## Rh(EtCp)(chd) adsorbed on Rh(111) precovered with 7.6 CO per nm², 1.57 nm² cell, chd: 1,3-cyclohexadiene
rev-vdW-DF2 results
remark: this method missed its lab check on clean surfaces
chemisorption or physisorption energy (negative if bound): -2.11 eV
change in adsorption energy relative to the clean surface (positive = weaker binding): -0.61 eV

## hydroxylated monoclinic ZrO<sub>2</sub>(-111) surface with a bridging OH density of 4.5 nm⁻², reaction O-H* + TaCl5 → O-TaCl4* + HCl (first ligand exchange), cell cross-section 1.33 nm² parallel to the surface
HSE06-D3(BJ)//r²SCAN+rVV10 results
remark: not checked against measurements
overall reaction energy, from separated reactants to separated products: -2.95 eV
reaction energy at the most stable site found, from separated reactants to separated products: -3.02 eV

## (2×1) reconstruction of clean Si(001), gain peak (mostly the symmetric N-H stretch of NH2 bonded to Si) in the infrared difference spectrum (after less before, reacting groups only, field normal to the surface, 20 cm-1 line width) of the step NH3(g) → NH2* + H* (at the two atoms of one dimer (bare Si and bare Si)), cell covering 2.4 square nanometres
r²SCAN+rVV10 results
remark: not checked against measurements; the product may have lower forms
IR intensity gained per cell (single-line equivalent at equal height): 7.8 km/mol

## bromellite (BeO), point defect V<sub>O</sub>, overall spin moment 0 μB when the defect charge is 0, 1 μB when it is -1
HISS results
remark: one charge is never the lowest (negative U); such values missed their lab check
vertical photoionisation energy for electron release from charge state -1: 3.21 eV
vertical optical emission energy, defect to valence band, charge -1 before capture: 7.63 eV

## tetragonal TiAl<sub>3</sub> intermetallic [I4/mmm, no. 139], point defect Re<sub>Al</sub>, most stable of the symmetry-inequivalent sites, chemical-potential limits from the pure elements or the onset of spontaneous vacancies, other compounds neglected
optB86b-vdW on r²SCAN geometries results
remark: not checked against measurements
heat of solution of bulk rhenium at the Ti-rich limit: 0.43 eV
heat of solution of bulk rhenium at the Al-rich limit: 0.97 eV

## gaseous MoSCl4, name: tetrachlorosulfidomolybdenum
binary-encounter-Bethe (BEB) theory on G0W0 levels//ωB97X-D3(BJ) results
remark: not checked against measurements
total electron impact ionisation cross-section at 100 eV: 21.2 Å²
total electron impact ionisation cross-section at 200 eV: 16.3 Å²
total electron impact ionisation cross-section at 500 eV: 9.34 Å²
total electron impact ionisation cross-section at 1000 eV: 5.60 Å²

## the reaction AlCl3* → AlCl2* + Cl* on Al-terminated NiAl(100)
optB88-vdW//rev-vdW-DF2 results
remark: the same calculation in rev-vdW-DF2 missed its lab check
E<sub>a</sub> from the adsorbed reactant: 0.26 eV
transition-state energy referenced to the vapour-phase reactant: -2.55 eV

## Pd2Si [P-62m], Cu migration by the vacancy mechanism, on Pd's site, paired with a vacancy of Pd, rich limits set by the pure elements or spontaneous vacancies, ignoring other compounds
PBEsol on r²SCAN geometries results
remark: the same calculation in r2SCAN missed its lab check; diffusion in real samples may be far faster
diffusion activation energy at the equilibrium vacancy concentration under Pd-rich conditions: 2.67 eV
diffusion activation energy at the equilibrium vacancy concentration under Si-rich conditions: 1.52 eV

## initially bare anatase TiO<sub>2</sub>(001) surface at an adsorbed HF coverage of 0.8 nm⁻², simulation cell with a 1.28 nm² cross-section parallel to the surface
r²SCAN+rVV10 results
remark: a rebuilt layer, which a real surface needn't reach; the starting surface has a lower form
mean Bader charge of added F bonded to 2 Ti: -0.72 e
average F–Ti bond length of added F bonded to 2 Ti: 2.014 angstrom

## non-crystalline GeSe<sub>2</sub>, reaction Ge-Se + HBr → Ge-Br + H-Se of one molecule with one Ge-Se bond, for one representative 2.65 Å Ge–Se bond, attacked Ge coordinated by 3 Se, leaving Se by 3 Ge, at 97° and 105° to the breaking bond
transition-state theory on r²SCAN+rVV10 results
remark: not checked against measurements; a learned potential made the glass; the attacked bond doesn't fully break; no tunnelling or back reaction
lg A at 25 °C (prefactor A in s⁻¹, incl. ZPVE contribution): 13.1
log₁₀ of the elementary-step rate constant in s⁻¹ once the molecule has reached the bond, at 400 °C: 5.6
log10 of the reaction rate per bond in s⁻¹ at 400 °C, in equilibrium with the gas at 1 bar: -2.5
lg A at 400 °C (prefactor A in s⁻¹, incl. ZPVE contribution): 13.0
log₁₀ of the elementary-step rate constant in s⁻¹ once the molecule has reached the bond, at 900 °C: 8.8
log10 of the reaction rate per bond in s⁻¹ at 900 °C, in equilibrium with the gas at 1 bar: 1.2

## outdiffusion of atomic nitrogen at the silicon/titanium-terminated TiSi(210) surface, axes b < c < a, the most weakly bound atom of an adsorbed layer of 5.1 N atoms/nm² (5 per cell), with the others left on the surface, from its most stable site up to 2.15 Å deep to that on the surface
RPBE on rescaled rev-vdW-DF2 geometries results
remark: not checked against measurements
overall activation barrier E<sub>a</sub> (not ZPE-corrected): 0.81 eV

## corundum (Al<sub>2</sub>O<sub>3</sub>), V<sub>O</sub>-La<sub>Al</sub> associate, overall spin moment 1 μB when the defect charge is +1, 0 μB when it is 0
r2SCAN meta-GGA results
remark: such values missed their lab check
reorganization energy in charge state +1, from the optimized geometry of charge state 0: 1.41 eV
Huang–Rhys S of the final charge state +1 after a vertical transition at the geometry of charge state 0: 27
effective phonon frequency ħΩ for charge state +1 in the +1/0 configuration coordinate diagram: 44 meV
reorganization energy in charge state 0, from the optimized geometry of charge state +1: 1.38 eV
Huang–Rhys S of the final charge state 0 after a vertical transition at the geometry of charge state +1: 26
effective phonon frequency ħΩ for charge state 0 in the +1/0 configuration coordinate diagram: 45 meV

## w-AlN, V<sub>N</sub>-Ge<sub>Al</sub> associate, charge -3, spin 1/2, about Cs symmetry, nucleus: N with 4 Al at 1.88 to 1.92 Å, 3.76 Å from the atom with the most spin, mean of 2 alike
HSE06 hybrid DFT results
isotropic hyperfine parameter A<sub>iso</sub> of ¹⁴N: 11.2 MHz
nitrogen-14 anisotropic hyperfine parameter (A∥ − a)/2: 1.63 MHz
C<sub>Q</sub>(¹⁴N): 0.12 MHz
η<sub>EFG</sub>: 0.67
∫(ρ↑ − ρ↓) dV over the atom's Voronoi cell: 0.036 electrons
atomic s spin population ρ<sub>s</sub> (PAW sphere): 0.004 electrons

## monoclinic Ga<sub>2</sub>O<sub>3</sub>, H<sub>i</sub>-Li<sub>Ga</sub> associate, charge +1, spin 1, on the Ga site with 4 O at a mean 1.84 Å, about Cs symmetry, nucleus: Ga with 4 O at 1.82 to 1.89 Å, 1.89 Å from the atom with the most spin, mean of 2 alike
HSE06 hybrid DFT results
remark: the sign means little, as η is near 1
C<sub>Q</sub>(⁶⁹Ga): 23.5 MHz
η<sub>EFG</sub>: 0.95

## a-InGaZnO (In:Ga:Zn = 2:3:1), Ga atom (bonded to 4 O and 1 H; to 4 O without the defect; 2.04 Å from the defect) at interstitial H (charge -1; as H on metal; nearest metals Zn at 1.7 Å, Ga at 2.0 Å, In at 2.2 Å, In at 2.3 Å and Zn at 2.9 Å)
r2SCAN meta-GGA results
remark: not checked against measurements; a learned potential made the glass; usually not the lowest form at this charge; without the cell's charged background, about 0.2 eV higher per unit of positive charge; with the core hole its sign may differ
Ga 1s XPS binding energy shift (initial-state approximation) referenced to the mean of all Ga sites in the defect-free film: -0.01 eV
initial-state gallium 1s core-electron binding energy minus that of the same atom without the defect: 0.08 eV

## Ir(cod)Cp adsorbed on Ir(111) precovered with 5.6 CO per nm², 1.61 nm² cell, cod: 1,5-cyclooctadiene
rev-vdW-DF2 results
sum of net atomic Bader charges over the adsorbate: 0.48 e
Δφ on adsorption: -1.35 eV
highest adsorbate normal-mode frequency (harmonic approximation): 3156 cm-1

## hafnium zirconium oxide HfZrO<sub>4</sub> [Pc, no. 7], Ga<sub>Hf</sub>-F<sub>O</sub> associate, polar orthorhombic phase, Hf and Zr in alternate (001) planes, charge +1, spin 1/2, on the O site with 2 Hf and 1 Zr at a mean 2.11 Å, about C1 symmetry, nucleus: O with 2 Hf at 2.01 to 2.21 Å and 1 Zr at 2.16 Å, 2.68 Å from the atom with the most spin
r²SCAN on HSE06 geometries results
remark: a lower, rearranged state exists
¹⁷O quadrupolar coupling constant C<sub>Q</sub>: 1.67 MHz
∫(ρ↑ − ρ↓) dV over the atom's Voronoi cell: 0.065 electrons

## one adsorbed Ge atom on an Ru(10-10) substrate
transition-state theory on RPBE with PBEsol's prefactor results
remark: the same calculation in r2SCAN+rVV10 missed its lab check on barriers; the program warned about an electronic state; the slab's magnetism may be an artefact
adatom hop rate per path along the easy diffusion direction at 25 °C: 240000 s⁻¹
adatom hop rate per path along the easy diffusion direction at 100 °C: 9e+06 s⁻¹
adatom hop rate per path along the easy diffusion direction at 250 °C: 5.6e+08 s⁻¹
adatom hop rate per path along the easy diffusion direction at 400 °C: 5.6e+09 s⁻¹

## a-In-Ga-O (cation ratio In:Ga = 3:1), In atom (bonded to 5 O; to 6 O without the defect; 2.57 Å from the defect) at an O vacancy (charge 0; the missing O was bonded to 3 In; nearest metals In at 1.6 Å, In at 2.2 Å, In at 2.6 Å, In at 2.8 Å and Ga at 3.0 Å)
LAK on r²SCAN geometries results
remark: such values missed their lab check, which had only other elements; a learned potential made the glass
C_Q(¹¹⁵In): 238 MHz

## reaction Sc(Me-amd)Cp2(g) + SiH3Cl(g) → ScSi(s) + 5/2 CpH(g) + 3/2 HCN(g) + 9/4 H2(g) + 1/4 N2(g) + HCl(g), Me-amd: N,N'-dimethylacetamidinate
CCSD(T) with measured sublimation enthalpies and rev-vdW-DF2's formation energy of the solid results
heat of reaction at 298 K (ΔH): 5.90 eV

## first transition state in the aqueous cleavage of the Si-O bond of Si-OH at a corner of the cube Si8O12, whose other corners bear H (a cluster model of SiO2) by HF, 3 further explicit waters, etchant at 1 mol/L, associative path; at this point: Si-F forms and 2 H transfers
ωB97M-V/SMD//B3LYP-D4 results
Wiberg bond index of the Si–O bond to the leaving group: 0.74
IAO charge on the central Si atom: 1.91 e
IAO partial charge of the leaving oxygen atom: -0.91 e
Wiberg bond index of the forming Si–F bond: 0.35

## orthorhombic Si<sub>2</sub>CN<sub>4</sub> [Aea2, no. 41], point defect Pt<sub>Si</sub>
HSE06 hybrid DFT results
remark: the carriers may be the host's own; a charge may not be stable
lowest thermodynamically stable charge state: -4 e

## monoclinic HfO<sub>2</sub>, point defect Re<sub>Hf</sub>, charge +2, spin 1/2, about C1 symmetry, nucleus: O with 1 Re at 1.89 Å and 2 Hf at 2.20 to 2.26 Å, 1.89 Å from the atom with the most spin
PBEsol on HSE06 geometries results
isotropic ¹⁷O HFCC: -1.16 MHz
anisotropic ¹⁷O hyperfine coupling constant b (A∥ = a + 2b): -9.54 MHz
¹⁷O quadrupolar coupling constant C<sub>Q</sub>: -3.86 MHz
∫(ρ↑ − ρ↓) dV over the atom's Voronoi cell: 0.056 electrons

## Ge(111), with one H on each top Ge atom, etch step (*Ge)GeHCl2 → *GeCl + GeHCl(g) (GeHCl leaving), 1.25 nm² cell
HSE06-D3(BJ)//r²SCAN+rVV10 with a ωB97M-V cluster correction results
remark: r2SCAN+rVV10 missed its lab check on desorption
reaction energy to separated products: 1.65 eV
E<sub>des</sub> of the gaseous product: 0.54 eV